elementary step cyclo[C(CH$_{3}$)CH$_{2}$CH$_{2}$CH$_{2}$CH$_{2}$]* → cyclo[C(CH$_{3}$)CH$_{2}$CH$_{2}$CH$_{2}$CH]* + H* on the Hf/N-terminated HfN(100) surface
functional: r2SCAN+rVV10//rev-vdW-DF2
remark: the same calculation in rev-vdW-DF2 missed its lab check
activation barrier from the adsorbed reactant: 1.26 eV

ligand loss from adsorbed Ir(cyclo[C(CH$_{2}$)CHCHCHCH])(chd) to give Ir(chd)* and cyclo[C(CH$_{2}$)CHCHCHCH]* on Ir(100), chd: 1,3-cyclohexadiene
functional: optB88-vdW//rev-vdW-DF2
remark: the same calculation in rev-vdW-DF2 missed its lab check; an adsorbate's ring lies on the surface, and has nearly left its metal; the barrier may be far too high, as the path may not begin at the reactant's lowest pose
activation barrier from the adsorbed reactant: 1.22 eV

MoOBr$_{2}$(ads) → MoOBr(ads) + Br(ads) on Si-terminated Mo$_{5}$Si$_{3}$(110)
functional: rev-vdW-DF2
remark: this method missed its lab check
activation barrier from the adsorbed reactant: 0.99 eV

bond-breaking step CH$_{3}$CH$_{2}$I* → CH$_{3}$CHI* + hydrogen adatom on ruthenium (0001) with a preadsorbed CH$_{3}$ density of 5.9 nm⁻², 1.02 nm² surface supercell
functional: rev-vdW-DF2
remark: this method missed its lab check on clean surfaces' barriers; the barrier may be too high, as the path starts above the reactants' lowest state
activation barrier from the adsorbed reactant: 0.91 eV

Si$_{3}$H$_{8}$(a) → SiH$_{3}$SiH$_{2}$SiH$_{2}$(a) + H(a) on Si-terminated Mo$_{3}$Si(110) predosed to a coverage of 14.8 F atoms/nm², 1.35 nm² surface supercell
functional: rev-vdW-DF2
remark: this method missed its lab check on clean surfaces' barriers; the surface itself rearranges; the layer rearranges into a lower form than its reference; it may split as it lands; the layer has a lower arrangement that the search missed; counts from the reactant's rearranged layer; the top may be too high, as its layer is in a higher form than the reactant's; may include a further rebuilding of the surface
activation barrier from the adsorbed reactant: 0.53 eV

reaction Al(C2H5)3* → Al(C2H5)2* + C2H5* on Al/Ni-terminated NiAl(110) precovered with 2.4 dmap per nm², 1.64 nm² cell, dmap: 1-dimethylamino-2-propoxide
functional: r2SCAN+rVV10//rev-vdW-DF2
remark: the same calculation in rev-vdW-DF2 missed its lab check on clean surfaces' barriers; it may split as it lands; the layer has a lower arrangement that the search missed; the saddle has no imaginary mode on a rigid slab
activation barrier from the adsorbed reactant: 0.56 eV

the reaction Rh(CH2CHCH2)3* → Rh(CH2CHCH2)2(CH2CHCH)* + H* on Rh(211) precovered with 7.9 O per nm², 1.78 nm² cell
functional: RPBE//rev-vdW-DF2
remark: the reactant is unbound in this method, so this means little
activation barrier from the adsorbed reactant: 0.49 eV

the reaction Co(tmeda)Cl2* → CoCl2* + tmeda* on Co/Si-terminated CoSi(100) precovered with 6.4 Cl per nm², 1.56 nm² cell, tmeda: tetramethylethylenediamine
functional: r2SCAN+rVV10//rev-vdW-DF2
remark: the same calculation in rev-vdW-DF2 missed its lab check on clean surfaces' barriers; the energy of spin polarization is rev-vdW-DF2's; the barrier may be far too high, as the path may not begin at the reactant's lowest pose; only an estimate, as no saddle converged; the slab's lower magnetic state isn't used; may be off by tenths of an eV, from the treatment of spin
activation barrier from the adsorbed reactant: 0.97 eV

the reaction Si2Cl6* → SiCl2SiCl3* + Cl* on Si-terminated C54-TiSi2(111) precovered with 8.8 Br per nm², 1.36 nm² cell
functional: optB88-vdW//rev-vdW-DF2
remark: the same calculation in rev-vdW-DF2 missed its lab check on clean surfaces' barriers; the surface itself rearranges; the layer rearranges into a lower form than its reference; the layer has a lower arrangement that the search missed; the barrier may be too high, as the path starts above the reactants' lowest state; counts from the reactant's rearranged layer; the top may be too high, as its layer is in a higher form than the reactant's; the search may have missed a lower arrangement of the layer; may include a further rebuilding of the surface; the layer is metastable; the barrier may be too low, as DFT didn't follow the whole path
activation barrier from the adsorbed reactant: 3.08 eV

MoO$_{2}$* → MoO* + O* on Si-terminated tetragonal MoSi$_{2}$(112) with 16.9 preadsorbed Si atoms/nm², 1.24 nm² surface supercell
functional: RPBE//rev-vdW-DF2
remark: the surface itself rearranges; the layer rearranges into a lower form than its reference; the layer has a lower arrangement that the search missed; the barrier may be far too high, as the path may not begin at the reactant's lowest pose; the saddle has no imaginary mode on a rigid slab; counts from the reactant's rearranged layer
activation barrier from the adsorbed reactant: 0.37 eV
reverse activation barrier from the separately adsorbed products: 0.64 eV

reaction Ru(acac)2(CO)2* → Ru(acac)2(CO)* + CO* on Ru/Si-terminated CsCl-type RuSi(110), acac: acetylacetonate
functional: rev-vdW-DF2
remark: this method missed its lab check
activation barrier from the adsorbed reactant: 0.41 eV

AlH(hfac)(a) → AlH(a) + hfac(a) on the copper (111) surface, hfac: hexafluoroacetylacetonate
functional: rev-vdW-DF2
remark: this method missed its lab check; a much lower path may exist
activation barrier from the adsorbed reactant: 2.50 eV